Sn on Ga's site near the interface of amorphous Al2O3 on amorphous InGa3Zn2O8, 0.7 Å into the amorphous InGa3Zn2O8 from interface 1 | HISS (remark: one site in one model; a metastable level in HSE06; the glass itself may hold the carrier; includes a wider rearrangement of the stack; the same calculation in HSE06 missed its lab check) | 0/-1 CTL referenced to the VBM of amorphous InGa₃Zn₂O₈: 2.94 eV